tetragonal ordered Hg$_{0.5}$Zn$_{0.5}$Te (space group #122), external pressure of 4.5 GPa / MACE-MPA-0 (machine-learned potential) / atomic volume: 30.4 Å^3/atom
Ba2AuInO4 (space group P4/mmm) / r²SCAN / atomic volume: 18.5 Å^3/atom
tetragonal Ta$_{2}$Nb$_{2}$Co$_{4}$SiGe$_{3}$ (space group #121) / GGA-PBEsol / atomic volume: 14.8 Å^3/atom
tetragonal Ir$_{3}$ZnGa$_{2}$ (space group #123) / MACE-MPA-0 (machine-learned potential) / atomic volume: 14.1 Å^3/atom
tetragonal W$_{8}$Hg (space group #139), +3.6% strain applied along the [001] axis / SG4 / atomic volume: 16.4 Å^3/atom
Zr3TiPb2O4 (space group Amm2) / r²SCAN / atomic volume: 16.2 Å^3/atom
tetragonal Y$_{3}$Ru$_{2}$In (space group #123), -2% isotropic strain within the (110) plane / GGA-PBEsol / atomic volume: 20.8 Å^3/atom
tetragonal WCu$_{4}$ (space group #87) / GGA-PBEsol / atomic volume: 12.3 Å^3/atom
tetragonal Hf$_{8}$Ga$_{2}$SiGe (space group #89) / GGA-PBEsol / atomic volume: 18.8 Å^3/atom
Na3WO3F3 (space group R3) / r²SCAN / atomic volume: 13.2 Å^3/atom
In7NP6 (space group R3m) / PBE0 / atomic volume: 24.1 Å^3/atom
triclinic PdSe$_{2}$Br$_{6}$ (space group #2), external pressure of 4 GPa / HSE06+D3 / atomic volume: 26.0 Å^3/atom
trigonal VTi$_{2}$SiC$_{4}$ (space group #156) / AM05 / atomic volume: 11.7 Å^3/atom
tetragonal TiWN$_{2}$ (space group #141) / GGA-PBEsol / atomic volume: 9.6 Å^3/atom
Cd2OSe (space group P3m1), at 1 GPa / BLYP / atomic volume: 23.7 Å^3/atom
monoclinic LaAlTe$_{2}$ (space group #6), -1.2% strain applied along the [001] axis / r²SCAN / atomic volume: 29.6 Å^3/atom